Ag₉Cu (#123), (110) slab, film thickness 6.1 Å by HSE06 => work function 4.22 eV